First-principles data

Task: estimate the r2SCAN+rVV10 result for interstitial Se inside the layer in free-standing monolayer WSe2 (2H) under 2% biaxial tension (remark: the same atoms are lower as another defect; such values missed their lab check).
Answer: (0/+) defect level above the top of the valence band 0.51 eV, (0/+) defect level below the bottom of the conduction band 0.95 eV, Fermi-level position of the +1/0 charge-state transition, with the vacuum level as zero -4.93 eV, (-/0) defect level above the top of the valence band 1.61 eV, (-/0) defect level below the bottom of the conduction band -0.16 eV and Fermi-level position of the 0/-1 charge-state transition, with the vacuum level as zero -3.83 eV

Q: What does HSE06 give for Bi substitutional at the Se site of freestanding single-layer InSe (remark: such values missed their lab check)?
A: The (0/+) defect level above the top of the valence band is 0.17 eV, the (0/+) defect level below the bottom of the conduction band is 2.10 eV, the Fermi-level position of the +1/0 charge-state transition, with the vacuum level as zero is -6.27 eV, the (-/0) defect level above the top of the valence band is 0.97 eV, the (-/0) defect level below the bottom of the conduction band is 1.29 eV and the Fermi-level position of the 0/-1 charge-state transition, with the vacuum level as zero is -5.46 eV.

Task: estimate the dielectric-dependent range-separated hybrid r2SCAN result for Na on Mo's site in free-standing monolayer 2H-MoS2 (remark: such values missed their lab check).
Answer: (2-/-) defect level above the top of the valence band 2.48 eV, (2-/-) defect level below the bottom of the conduction band 0.27 eV and Fermi-level position of the -1/-2 charge-state transition, with the vacuum level as zero -4.18 eV

Task: estimate the r2SCAN+rVV10 with spin–orbit coupling result for Be on Sn's site in free-standing monolayer 1T-SnS2 (remark: one charge is never the lowest in HSE06 (negative U); such values missed their lab check).
Answer: (-/0) defect level above the top of the valence band 2.00 eV, (-/0) defect level below the bottom of the conduction band -0.05 eV, Fermi-level position of the 0/-1 charge-state transition, with the vacuum level as zero -5.11 eV, (2-/-) defect level above the top of the valence band 1.70 eV, (2-/-) defect level below the bottom of the conduction band 0.26 eV and Fermi-level position of the -1/-2 charge-state transition, with the vacuum level as zero -5.41 eV

Q: What does HSE06 give for Mn substitutional at the Mo site of freestanding single-layer 2H-MoSe2 (remark: such values missed their lab check)?
A: The (0/+) defect level above the top of the valence band is 0.55 eV, the (0/+) defect level below the bottom of the conduction band is 1.42 eV, the Fermi-level position of the +1/0 charge-state transition, with the vacuum level as zero is -5.17 eV, the (-/0) defect level above the top of the valence band is 1.35 eV, the (-/0) defect level below the bottom of the conduction band is 0.63 eV and the Fermi-level position of the 0/-1 charge-state transition, with the vacuum level as zero is -4.38 eV.

Q: What does r2SCAN give for the aluminum–vacancy complex (Al_{Si}–V_{N}) in beta-Si3N4 (lowest-energy structure taken separately for each charge) (remark: not checked against measurements)?
A: The (0/2+) defect level above the top of the valence band is 0.31 eV, the linear pressure coefficient of ε(+2/0) − E_VBM is -30 meV/GPa and the pressure dependence of the (+2/0) level depth below E_C, d(E_C − E_T)/dP is 44 meV/GPa.

Task: estimate the HSE06 result for C on O's site next to interstitial H in monoclinic HfO2 in P21/c (in its lowest form at each charge) (remark: its two charges lie on unlike sites or axes; not checked against measurements).
Answer: (-/+) defect level above the top of the valence band 2.88 eV, linear pressure coefficient of ε(+1/-1) − E_VBM 12 meV/GPa and pressure dependence of the (+1/-1) level depth below E_C, d(E_C − E_T)/dP -12 meV/GPa

Task: estimate the DD-RSH-CAM result for barium replacing silicon (Ba_{Si}) in 3C-SiC in F-43m.
Answer: (+/2+) defect level above the top of the valence band 0.97 eV, (+/2+) defect level below the bottom of the conduction band 1.48 eV, (0/+) defect level above the top of the valence band 1.47 eV, (0/+) defect level below the bottom of the conduction band 0.98 eV, (-/0) defect level above the top of the valence band 1.92 eV and (-/0) defect level below the bottom of the conduction band 0.52 eV

Task: estimate the r2SCAN+rVV10 result for N_Cl in free-standing monolayer β-ZrNCl (remark: such values missed their lab check).
Answer: (+/2+) defect level above the top of the valence band -0.22 eV, (+/2+) defect level below the bottom of the conduction band 2.42 eV, Fermi-level position of the +2/+1 charge-state transition, with the vacuum level as zero -7.17 eV, (0/+) defect level above the top of the valence band 0.93 eV, (0/+) defect level below the bottom of the conduction band 1.26 eV and Fermi-level position of the +1/0 charge-state transition, with the vacuum level as zero -6.02 eV

Task: estimate the DD-r2SCAN result for the arsenic–nitrogen complex (As_{Si}–N_{i}) in Si (lowest-energy structure taken separately for each charge) (remark: the pair may not be bound).
Answer: (0/2+) defect level above the top of the valence band 0.11 eV, linear pressure coefficient of ε(+2/0) − E_VBM 7 meV/GPa and pressure dependence of the (+2/0) level depth below E_C, d(E_C − E_T)/dP -24 meV/GPa

Q: What does DD-RSH-CAM give for aluminum replacing indium (Al_{In}) in bixbyite In2O3 in Ia-3 (8a site, CN = 6 (O), d_avg = 2.18 Å) (remark: the carriers may be the host's own; a charge may not be stable; the host's gap may be too wide)?
A: The (0/2+) defect level above the top of the valence band is 1.43 eV and the (0/2+) defect level below the bottom of the conduction band is 2.24 eV.

Q: What does r2SCAN+rVV10 on r2SCAN geometries give for an extra Cd atom in OSG (SiCOH) in which one quarter of the bridges are CH2 (lowest-energy site per supercell, averaged over supercells) (remark: not checked against measurements; the glass is a bond-switching model)?
A: The (+/2+) defect level above the top of the valence band is 1.03 eV and the (0/+) defect level above the top of the valence band is 1.43 eV.

Q: What does r2SCAN+rVV10 with spin–orbit coupling give for an interstitial atom of Ga sitting inside the free-standing GaS monolayer (remark: the same atoms are lower as another defect; such values missed their lab check)?
A: The (0/+) defect level above the top of the valence band is 1.38 eV, the (0/+) defect level below the bottom of the conduction band is 1.43 eV, the Fermi-level position of the +1/0 charge-state transition, with the vacuum level as zero is -5.11 eV, the (-/0) defect level above the top of the valence band is 2.00 eV, the (-/0) defect level below the bottom of the conduction band is 0.80 eV and the Fermi-level position of the 0/-1 charge-state transition, with the vacuum level as zero is -4.49 eV.

Q: What does r2SCAN give for iridium replacing silicon (Ir_{Si}) in α-quartz SiO2 in P3_221 (net magnetization 3 μB (q = 0), 2 μB (q = -1), metastable geometry for q = -1) (remark: this method missed its lab check)?
A: The (-/0) defect level above the top of the valence band is 3.70 eV and the (-/0) defect level below the bottom of the conduction band is 2.91 eV.

Q: What does DD-RSH-CAM give for chromium replacing hafnium (Cr_{Hf}) in ordered Hf0.5Zr0.5O2 in P2_1 (ordered alloy) (remark: less sure for a partly filled d or f shell; a charge may not be stable; this method missed its lab check)?
A: The (0/+) defect level above the top of the valence band is 1.58 eV, the (0/+) defect level below the bottom of the conduction band is 5.16 eV, the (-/0) defect level above the top of the valence band is 1.64 eV and the (-/0) defect level below the bottom of the conduction band is 5.11 eV.

Q: What does HSE06 give for NO_Te defect in free-standing single-layer 2H-MoTe2 (remark: such values missed their lab check)?
A: The (0/+) defect level above the top of the valence band is 0.12 eV, the (0/+) defect level below the bottom of the conduction band is 1.45 eV, the Fermi-level position of the +1/0 charge-state transition, with the vacuum level as zero is -5.10 eV, the (-/0) defect level above the top of the valence band is 0.95 eV, the (-/0) defect level below the bottom of the conduction band is 0.62 eV and the Fermi-level position of the 0/-1 charge-state transition, with the vacuum level as zero is -4.27 eV.

Task: estimate the HSE06 result for interstitial O in amorphous In-Ga oxide (In:Ga = 1:1) (at a site where it rests at charge 0 as a peroxide ion, with O bonded to In at 2.17 Å, In at 2.19 Å, and O bonded to Ga at 1.96 Å, Ga at 2.20 Å, In at 2.29 Å) (remark: a learned potential made the glass; not checked against measurements, and a related check on crystals missed; one site in one model).
Answer: (2-/0) defect level above the top of the valence band 1.85 eV

Q: What does HSE06 give for platinum replacing gallium (Pt_{Ga}) in InGaZnO4 in P2/m (cation-ordered structure, total magnetic moment 1 μB for q = +2 and 0 μB for q = +1)?
A: The (+/2+) defect level above the top of the valence band is 0.42 eV and the (+/2+) defect level below the bottom of the conduction band is 2.60 eV.

Task: estimate the DD-RSH-CAM result for sodium replacing gallium (Na_{Ga}) in GaP.
Answer: (2-/-) defect level above the top of the valence band 0.93 eV and (2-/-) defect level below the bottom of the conduction band 1.38 eV

Q: What does r2SCAN+rVV10 with HSE06 band edges give for titanium replacing boron (Ti_{B}) in h-BN in P6_3/mmc (remark: less sure for a partly filled d or f shell; the host's gap may be too narrow; this method missed its lab check)?
A: The (0/+) defect level above the top of the valence band is 3.27 eV, the (0/+) defect level below the bottom of the conduction band is 2.25 eV, the (-/0) defect level above the top of the valence band is 4.37 eV and the (-/0) defect level below the bottom of the conduction band is 1.14 eV.

Task: estimate the r2SCAN with HSE06 band edges result for interstitial Ti in CaF2 in Fm-3m (remark: a lower state may be missing; less sure for a partly filled d or f shell; the host's gap may be too narrow).
Answer: (0/+) defect level above the top of the valence band 8.45 eV and (0/+) defect level below the bottom of the conduction band 1.00 eV

Q: What does DD-RSH-CAM give for molybdenum replacing tantalum (Mo_{Ta}) in anosovite-type Ta3N5 (site 8f (6 × N, mean bond length 2.09 Å)) (remark: less sure for a partly filled d or f shell)?
A: The (0/+) defect level above the top of the valence band is 1.67 eV, the (0/+) defect level below the bottom of the conduction band is 0.63 eV, the (-/0) defect level above the top of the valence band is 1.93 eV and the (-/0) defect level below the bottom of the conduction band is 0.37 eV.

Q: What does HSE06 give for Sn on Zn's site in zinc-blende ZnSe in F-43m (remark: the host's gap may be too narrow)?
A: The (+/2+) defect level above the top of the valence band is 1.22 eV, the (+/2+) defect level below the bottom of the conduction band is 1.20 eV, the (0/+) defect level above the top of the valence band is 1.50 eV and the (0/+) defect level below the bottom of the conduction band is 0.92 eV.

Q: What does HSE06 on r2SCAN geometries give for an added magnesium atom in amorphous SiO2 of low density (lowest-energy site per supercell, averaged over supercells) (remark: not checked against measurements; the glass is a bond-switching model)?
A: The (0/2+) defect level above the top of the valence band is 4.14 eV.

Q: What does HISS give for osmium replacing zirconium (Os_{Zr}) in baddeleyite (ZrO2) (N↑ − N↓ equivalent to 1 μB at q = -1 and 0 μB at q = -2) (remark: this method missed its lab check)?
A: The (2-/-) defect level above the top of the valence band is 5.23 eV and the (2-/-) defect level below the bottom of the conduction band is 0.91 eV.

Q: What does dielectric-dependent range-separated hybrid r2SCAN give for freestanding 1T-SnSe2 monolayer with one O adatom (remark: the same atoms are lower as another defect; one charge is never the lowest in HSE06 (negative U); such values missed their lab check)?
A: The (+/2+) defect level above the top of the valence band is 0.52 eV, the (+/2+) defect level below the bottom of the conduction band is 1.84 eV and the Fermi-level position of the +2/+1 charge-state transition, with the vacuum level as zero is -6.53 eV.

Task: estimate the HSE06 result for a substitutional sodium dopant (Na_{C}) in cubic diamond (C) (lowest-energy structure taken separately for each charge) (remark: the spin is unsure).
Answer: (-/0) defect level above the top of the valence band 3.31 eV, linear pressure coefficient of ε(0/-1) − E_VBM 1 meV/GPa and pressure dependence of the (0/-1) level depth below E_C, d(E_C − E_T)/dP 4 meV/GPa

Task: estimate the HSE06 result for the vacancy–hydrogen complex (V_{Al}–H_{i}) in corundum (Al2O3) (lowest-energy structure taken separately for each charge) (remark: not checked against measurements).
Answer: (2-/-) defect level above the top of the valence band 1.76 eV, linear pressure coefficient of ε(-1/-2) − E_VBM 4 meV/GPa and pressure dependence of the (-1/-2) level depth below E_C, d(E_C − E_T)/dP 47 meV/GPa

Q: What does r2SCAN give for an interstitial Ga impurity in hydrogenated silicon nitride dielectric (amorphous SiN:H, [H] = 20 at.%) (lowest-energy site per supercell, averaged over supercells) (remark: not checked against measurements; the glass is a bond-switching model; the guest binds to a flaw of the glass in some cells)?
A: The (+/3+) defect level above the top of the valence band is 0.30 eV and the (0/+) defect level above the top of the valence band is 2.43 eV.

Task: estimate the r2SCAN+rVV10 with HSE06 band edges result for interstitial Ti in wurtzite CdS in P63mc (remark: a lower state may be missing; less sure for a partly filled d or f shell; an unsure finite-size correction).
Answer: (2+/3+) defect level above the top of the valence band 0.75 eV and (2+/3+) defect level below the bottom of the conduction band 1.48 eV

Task: estimate the G₀W₀@r2SCAN + r2SCAN relaxation energies result for platinum replacing germanium (Pt_{Ge}) in ordered Ge0.25Si0.75 in P-4m2 (ordered alloy) (remark: spin-orbit coupling matters here, and is left out; less sure for a partly filled d or f shell; a charge may not be stable; not converged with the cell's size; not checked against measurements).
Answer: (-/0) defect level above the top of the valence band 0.90 eV

Q: What does DD-RSH-CAM give for yttrium replacing tantalum (Y_{Ta}) in B-Ta2O5 in C2/c?
A: The (-/0) defect level above the top of the valence band is 1.61 eV, the (-/0) defect level below the bottom of the conduction band is 4.04 eV, the (2-/-) defect level above the top of the valence band is 2.08 eV and the (2-/-) defect level below the bottom of the conduction band is 3.57 eV.